Task: estimate the HSE06 result for CuSi<sub>2</sub>N<sub>3</sub> (Cmc2<sub>1</sub>, #36).
Answer: computed E<sub>gap</sub> 3.46 eV

Task: estimate the DD-r2SCANH with spin-orbit coupling result for AlAs (P4<sub>2</sub>/mnm, #136).
Answer: DD-r²SCANH direct–fundamental gap difference E<sub>g</sub>,dir − E<sub>g</sub> 0.16 eV

Q: What does PBEsol+DMFT at 600 K with no U on the anions give for Mn<sub>2</sub>PtO<sub>6</sub> (P2<sub>1</sub>2<sub>1</sub>2, #18)?
A: The photon energy at which an insulator's DMFT absorption coefficient reaches 5 μm⁻¹ is 1.2 eV, the DMFT absorption coefficient at 633 nm is 18.5 per μm, the DMFT-calculated reflectivity R at λ = 633 nm is 33 %, the E<sub>g</sub> (paramagnetic, DMFT optics) is 0.7 eV and the fraction of incident solar energy absorbed by the 200 nm insulating layer in DMFT is 78 %.

Q: What does r²SCAN give for Zr<sub>2</sub>TaBeB<sub>5</sub> (P3m1, #156)?
A: The r2SCAN electron-phonon resistivity at 300 K in the lowest-resistivity direction is 7.68 uOhm cm, the ρ<sub>max</sub>/ρ<sub>min</sub> over crystal directions in r2SCAN is 1.48, the phonon contribution to the resistivity at 77 K (Ziman formula, r2SCAN meta-GGA) is 0.56 uOhm cm, the temperature coefficient of the phonon-limited resistivity at 300 K in r2SCAN is 0.507 % per K, the Drude relaxation time at 300 K (r2SCAN) is 43.9 fs and the intraband plasma energy at the r2SCAN level is 3.60 eV.